Calculated properties

Ba0.743Ca0.257F2 in Fm-3m, random substitutional alloy | HSE | bandgap calculated with spin–orbit coupling (SOC) 8.38 eV
SnGeO4 in Cmmm, (110) surface, ending in O over Sn, from the bulk band edges | r²SCAN | E_vac − E_CBM 6.7 eV
CsCl-type DyMg(1 1 1) surface, top layer a half-occupied layer of Mg, then Dy | r²SCAN | isotropic part of the surface stress tensor (positive for tension) 0.7 N/m
monoclinic Cr5 K1 S8(9 1 -1) surface in C2/m, top layer CrS3 (out of Cr5 K1 S8), then KCr4S5 (out of Cr5 K1 S8) and Cr5 K1 S8, from the bulk band edges | HSE | ionization potential 5.8 eV
L12 FeNi3 | r²SCAN | saturation magnetization 1.43 T | spin polarization at EF -58 % [measured: saturation magnetisation = 1.265 T (300 K)]
cubic Fe2 La2 O7(3 3 1) surface in Fd-3m, top layer 2 O, then 2 O and La3FeO2 | r²SCAN | workfunction 4.7 eV
GaNb3O9 in Pmc21, (210) surface, ending in 2 O over O, from the bulk band edges | HSE | E_vac − E_CBM 4.7 eV
CuAu-ordered CuInS2(0 0 1) surface in P-4m2, top layer a half-occupied layer of Cu, then S | r²SCAN | surface energy 0.3 J m⁻²
triclinic ordered SnSe1.5S0.5(-1 1 1) surface in P-1, top layer Se, then S | r²SCAN+rVV10 | surface energy 0.3 J m⁻²
triclinic Co1 Nb2 S6 in P-1 | r²SCAN+rVV10 | exfoliation energy 22.0 meV/Å² | exfoliation energy per atom 71 meV per atom | work function W of the 2D sheet 5.93 eV | monolayer thickness excluding van der Waals radii 3.59 Å | bulk interlayer spacing 5.88 Å
La10Si8O3 in P6/mmm, (11-20) surface, ending in Si over 2 Si | r²SCAN | workfunction 3.9 eV
NiPt3Si4 in P21/m, dilute Ga solute | r²SCAN (remark: it replaces Si; with a chemical potential of -0.37 eV for the replaced atom) | heat of solution ΔH_sol from the pure element -0.82 eV
NdCr4Al8 in I4/mmm, (110) surface, ending in 2 Al over 2 Al and 2 Cr | r²SCAN | workfunction 4.1 eV
tetragonal Co1 Fe1 Sn4(1 1 0) surface in I422, top layer a half-occupied layer of Sn, then Sn and FeCo | r²SCAN | workfunction 4.6 eV
O1 Zn1, sulfur on the oxygen site next to lithium on the zinc site | HSE (remark: Li_Zn–S_O(+5) can rearrange into a lower defect; Li_Zn–S_O(+5) may not be converged; shallow levels aren't counted) | upper limit of the stable charge-state range 5 e
monoclinic O2 Sc1 Se1 Y1 in P21/m, nitrogen on the selenium site | r²SCAN with HSE06 band edges (remark: further charges may be stable) | photoluminescence linewidth at room temperature for recombination of a conduction-band electron with the defect in charge state 0 0.51 eV